First-principles data

1. non-crystalline Al0.72La0.28Ox: r²SCAN (remark: a learned potential made the glass) static dielectric constant 12.912
2. non-crystalline S0.63Si0.37: r2SCAN+rVV10 (remark: a learned potential made the glass) mass per unit volume 1.686 g/cm^3, modulus of elasticity 13.376 GPa, mean coordination 2.750, mean bond length 2.157 Å, formation energy E_f -0.572 eV per atom
3. amorphous In20Ga8S66Se6: r2SCAN+rVV10 (remark: a learned potential made the glass) harmonic heat capacity at 100 K 0.257 J g⁻¹ K⁻¹, harmonic heat capacity at 150 K 0.331 J g⁻¹ K⁻¹, harmonic heat capacity at 200 K 0.373 J g⁻¹ K⁻¹, harmonic heat capacity at 250 K 0.399 J g⁻¹ K⁻¹, harmonic heat capacity at 300 K 0.415 J g⁻¹ K⁻¹, harmonic heat capacity at 400 K 0.432 J g⁻¹ K⁻¹
4. non-crystalline hafnium aluminum lanthanum oxynitride (Hf0.5Al0.25La0.25O1.476N0.182): r2SCAN+rVV10 (remark: a learned potential made the glass; this method failed its lab check; its conductivities tend to be low) Allen–Feldman κ at 600 K 0.909 W/m·K
5. amorphous La50Te50 oxide: r2SCAN with HSE06's shift (remark: a learned potential made the glass) theoretical optical band gap E_g from the Tauc plot 3.778 eV, refractive index at a wavelength of 633 nm 2.029
6. non-crystalline Si0.65N0.3O0.05 (mass density 2.504 g cm⁻³): r2SCAN+rVV10 (remark: a learned potential made the glass; this method failed its lab check; its conductivities tend to be low) Allen–Feldman κ at 600 K 0.959 W/m·K
7. non-crystalline Si0.81B0.19Ox: r2SCAN+rVV10 (remark: a learned potential made the glass; the cells have voids) harmonic heat capacity at 100 K 0.270 J g⁻¹ K⁻¹, harmonic heat capacity at 150 K 0.419 J g⁻¹ K⁻¹, harmonic heat capacity at 200 K 0.546 J g⁻¹ K⁻¹, harmonic heat capacity at 250 K 0.656 J g⁻¹ K⁻¹, harmonic heat capacity at 300 K 0.750 J g⁻¹ K⁻¹, harmonic heat capacity at 400 K 0.897 J g⁻¹ K⁻¹
8. non-crystalline Se0.57As0.43: r2SCAN+D3 (remark: a learned potential made the glass) energy of formation -0.023 eV per atom